DFT results

[r2SCAN on HSE06 geometries] silicon-I, substitutional aluminum dopant next to an interstitial iron atom, charge 0, spin 3/2, about Cs symmetry, nucleus: Si with 4 Si at 2.32 to 2.39 Å and 1 Fe at 2.50 Å, 2.5 Å from the atom with the most spin (remark: the isotropic part lacks core polarization): ²⁹Si isotropic hf coupling (Axx + Ayy + Azz)/3 = 3.36 MHz, anisotropic ²⁹Si hyperfine constant b (A∥ = a + 2b) = 1.02 MHz
[optB88-vdW//rev-vdW-DF2] the reaction BH3* → BH2* + H* on Ru(0001) precovered with 2.5 acac per nm², 1.59 nm² cell, acac: acetylacetonate (remark: the same calculation in rev-vdW-DF2 missed its lab check on clean surfaces' barriers; the top lies below the separated reactants or products): intrinsic activation energy of the surface step, from the adsorbed reactant = 0.22 eV, reverse activation energy relative to the separately adsorbed products = -0.03 eV
[r2SCAN+rVV10] SiMe4 adsorbed on α-cristobalite SiO2(101) with 4.9 single silanols per nm², coverage 0.61 per nm², intact: smallest interatomic distance between non-bonded adsorbate C and surface H atoms = 2.43 angstrom, largest change in Si–C bond distance upon adsorption = 0.011 angstrom
[a mean-field microkinetic model on RPBE//rev-vdW-DF2 (worse than guessing on published processes)] thermal ALD of iridium from cyclopentadienylbis(ethylene)iridium(I) and N2H4 on Ir(211), doses: 10 Pa for 2 s then 100 Pa for 10 s, with 5 s purges (remark: this model missed its lab check; every site acts as a step edge in the model; the precursor already loosens a ligand as it lands; the model has no sink for the precursor's carbon, so any that stays limits growth): low-temperature edge of the ALD window for temperatures scanned from 50 to 400 °C = 250 °C
[RPBE] titanium disilicide [Fddd, #70], off-center O on the Si site, a < b < c (remark: not checked against measurements): relative formation energy of O (most stable site = 0) under extreme Ti-rich conditions, at which a native defect forms at no energy cost = 0.00 eV, relative formation energy of O (most stable site = 0) under extreme Si-rich conditions, at which a native defect forms at no energy cost = 2.36 eV, defect formation energy relative to the lowest-energy O site, with chemical potentials halfway between their extremes = 0.49 eV
[transition-state theory on optB88-vdW//r2SCAN+rVV10] OH-terminated amorphous HfO2 (6.7 OH nm⁻²), reaction [C6H13S]* + HfCp(NMe2)3 → NMe2* + [C6H13S]Hf(C5H5)(NMe2)2 (HfCp(NMe2)3 = (cyclopentadienyl)tris(dimethylamido)hafnium) at a full inhibitor layer of hexanethiol (bound by HexSH + OH* → C6H13S* + H2O; 4.2 per nm²), 1.19 nm² periodic slab, gas held at 10 Pa (remark: not checked against measurements; a higher saddle may lie on the way; from a constrained structure, not a true saddle; one patch of a glass that a learned potential made; with estimated vibrations): Arrhenius activation energy at 250 °C, relative to the adsorbed state = 2.82 eV, log10 of the rate constant from the adsorbed state in s⁻¹ at 250 °C = -19.0, base-10 logarithm of the reactive sticking coefficient, 250 °C = -29.9
[r2SCAN+rVV10] bare TiN(100) surface, reaction [C4H10N]* + Ru(tmm)(CO)3 → [C4H10N]Ru(tmm)(CO)2* + CO (Ru(tmm)(CO)3 = tricarbonyl(trimethylenemethane)ruthenium) at a full inhibitor layer of butylamine (bound by BuNH2 → C4H10N* + ½ H2; 5.6 per nm²), less one molecule per cell,, 1.78 nm² surface unit cell (remark: not checked against measurements; a higher saddle may lie on the way; a spectator ligand has slipped on or left its metal; an unconfirmed saddle): ETS relative to the separated reactants = 1.61 eV
[r2SCAN+rVV10//rev-vdW-DF2] Al(CH3)Br2 adsorbed on the Al-terminated Al3Ta(110) surface (remark: the same calculation in rev-vdW-DF2 missed its lab check): adsorption energy (negative values indicate binding) = -2.21 eV, formation energy relative to Al(s), HBr(g), CH4(g) and H2(g) = -3.76 eV
[HSE06 on r2SCAN geometries] amorphous InGaZnO4 (cooled at 270 K/ps), Ga atom (bonded to 5 O; 3.55 Å from the defect) at an O vacancy holding two H (charge +2; as one H on metal and a hydroxyl; the missing O was bonded to 1 In, 1 Ga and 2 Zn; nearest metals Ga at 1.8 Å, In at 2.1 Å, Zn at 2.4 Å, Zn at 2.5 Å and In at 3.5 Å) (remark: such values missed their lab check; a learned potential made the glass): ⁷¹Ga quadrupolar coupling constant C_Q = 11.0 MHz
[RPBE] single Co adatom on Mo(110) with Al in a quarter of its top layer (remark: the same calculation in r2SCAN+rVV10 missed its lab check on metal adatoms; functionals disagree on its spin; the added element's arrangement is assumed): adatom adsorption energy, E_ads = E(slab+atom) − E(slab) − E(atom) = -3.780 eV
[r2SCAN on r2SCAN+rVV10 geometries] a free-standing (101) film of 8 cation layers cut from polar orthorhombic (Pca21) Hf0.5Zr0.5O2, polar axis c, Hf and Zr in alternate planes, at +3% biaxial strain, with 1 × (OH⁻ added on the positive face and H⁺ added on the negative face) per 39 Å² cell (remark: not checked against measurements): parent-crystal energy at the film's strain, referenced to the bulk monoclinic P21/c phase at zero strain = 106.5 meV per cation
[harmonic transition-state theory on rev-vdW-DF2] the reaction CF3C(O)2CHC(O)CF(O)O* → CF3C(O)2CHC(O)CFO* + O* on Cu(111) (remark: this method missed its lab check on barriers): log10 of the rate constant of the forward reaction in s⁻¹ at 200 °C = 11.1, log10 of the rate constant of the forward reaction in s⁻¹ at 300 °C = 11.4, log10 of the rate constant of the forward reaction in s⁻¹ at 400 °C = 11.7, log10 kb (s⁻¹ per site, unit coverages) at 300 °C = 5.9
[hybrid DFT (HSE06)] Sn-site Mg in free-standing 1T-SnS2 single layer (remark: the same atoms are lower as another defect; such values missed their lab check): E(0/+) - E_VBM = 0.51 eV, E_CBM - E(0/+) = 2.01 eV, defect level ε(+1/0) with respect to the vacuum level = -6.93 eV
[DFT (r2SCAN)] V_O with added H near the a-HfO2/a-In2O3 interface, 0.0 Å into the a-HfO2 from interface 1 (remark: one site in one model; a lower structure may be missing; the passivant doesn't stay bonded at the defect; binding against interstitial H probably comes from the glass's unlike sites, not an attraction; includes a wider rearrangement of the stack; its depth differs with its charge; not checked against measurements): hydrogen binding energy with respect to interstitial H 5.4 Å into amorphous HfO2 (positive = bound), Fermi level in the middle of the amorphous In2O3 band gap = 0.46 eV
[PBEsol on HSE06 geometries] wurtzite gallium(III) nitride [P63mc, #186], boron substitutional on gallium next to the gallium vacancy, charge 0, spin 3/2, about C1 symmetry, nucleus: B with 4 N at 1.60 to 1.66 Å, part of the defect, 1.6 Å from the atom with the most spin: isotropic hyperfine parameter a for ¹¹B = -5.74 MHz, axial part b of the boron-11 hyperfine tensor (where A∥ = a + 2b) = 0.79 MHz, ¹¹B nuclear quadrupole coupling eQV_zz/h = -0.28 MHz, spin-up minus spin-down electron count in the atom's Voronoi cell = -0.005 electrons
[RPBE//rev-vdW-DF2] H-transfer step from adsorbed CH3C(CH)OH to the Rh(111) surface, CH3C(CH)OH* → CH2C(CH)OH* + H* (remark: not checked against measurements): ΔE of reaction with adsorbates at infinite separation = -0.08 eV
[r2SCAN+rVV10] a-Si3N4 slab terminated by NH2 (4.3 nm⁻²) and NH (4.3 nm⁻²), bis(cyclopentadienyl)ruthenium adsorbed on a full inhibitor layer of acetic acid (bound by AcOH + NH2* → C2H3O2* + NH3; 4.3 per nm²), less one molecule per cell,, 1.16 nm² surface unit cell (remark: one patch of a glass that a learned potential made; the slab has a lower form): shortest distance from the molecule's Ru to an inhibitor's H = 2.91 angstrom, Δz of the precursor's Ru from the undisturbed layer's top heavy atom, positive above it = 0.8 angstrom, adsorbate net charge from Bader analysis = 0.05 e
[hybrid DFT (HSE06)] GeO2-covered Ge(001) (model #2), O atom (bonded to 2 Ge at 1.74 to 1.75 Å with an angle of 142°; 5.0 Å into the amorphous GeO2 from the interface) in a stack (remark: one small model of the interface): IAO partial charge on O in the ground state = -0.85 e
[PBE0-D3(BJ)/SMD//B3LYP-D4] breaking of the Sn-O bond in a cluster model of SnO2, Sn(OH)3-OSn(OH)3, on reaction with OH⁻ in the aqueous phase, with 4 extra water molecules treated explicitly, 1 mol L⁻¹ etchant, via hydrolysis (remark: this method missed its lab check; the metal has fewer neighbors than in many solids, so may react far more easily than its film; the metal may hold too few waters; ωB97M-V's barriers on metals are below measured ones; forms with a further bridge, which can be much lower, were left out): ΔG‡ at 25 °C (maximum rise in G from the reactants or any prior minimum) = 39.9 kJ/mol, decadic logarithm of the Eyring–Polanyi rate per bond in s⁻¹ at 25 °C with etchant at 1 mol dm⁻³ = 5.8
[harmonic transition-state theory on rev-vdW-DF2] the reaction CH3C(O)CHC(CH2)O* → CH3C(O)CHCCH2* + O* on Si-terminated PtSi(011) (axes b < a < c) (remark: this method missed its lab check on barriers; the surface itself rearranges): log10 kb (s⁻¹ per site, unit coverages) at 300 °C = 3.1
[RPBE//r2SCAN+rVV10] CaF2 surface with (111) orientation, reaction Ca* + 2 F* + 2 Al(CH3)3(g) → Ca vacancy + Ca(CH3)2(g) + 2 AlF(CH3)2(g) at a top Ca atom (originally bonded to 7 F), surface unit cell of 1.52 nm² (remark: r2SCAN+rVV10 missed its lab check on which materials etch): overall reaction energy, normalised to the number of atoms removed = 6.01 eV
[ωB97M-V//ωB97X-D3(BJ)] the gas-phase dissociation MoO2Cl(NMe2)⁻ → MoOCl(NMe2) + O⁻ (remark: not checked against measurements; a ground state's spin is unsure): dissociation energy at 0 K = 6.61 eV
[HSE06 (partly with r2SCAN force constants) + T-matrix and Boltzmann transport] 3C-silicon carbide, tantalum substitutional on silicon, N_defect = 1e20 cm^-3, charge state +1, free-carrier scattering omitted (remark: the same calculation in r2SCAN missed its lab check on dopants that give free carriers; the defect's scattering is probably a little low; from a small supercell, whose images affect the defect strongly): thermal conductivity (lattice part, 200 K) = 201 W/m-K, thermal conductivity (lattice part, 400 K) = 145 W/m-K, thermal conductivity (lattice part, 600 K) = 111 W/m-K
[HISS] Si_2O≡Si dangling bond near the Si(001)/Al2O3 interface, 0.6 Å into the Si from interface 2, the lower (001) face of Si against Al2O3, total charge +1, reaction: Si-H + H on an anion → bare Si + H2 (remark: one path at one site in one model; the reactants have a lower arrangement; the same calculation in HSE06 missed its lab check): ΔE‡ (forward) = 0.50 eV, energy of reaction (final minus initial state) = 0.22 eV